crystal; symmetry; system; functional; ΔEf [eV]
zinc-blende SiGe; F-43m; neutral Si_{Ge}, 32-atom simulation cell, Ge-rich chemical potentials; DFT (r2SCAN); -0.05
GeSiC2; P3m1; neutral Si interstitial, 36-atom cell, from the pure elements; SevenNet-l3i5+D3(BJ) (machine-learned potential); 4.63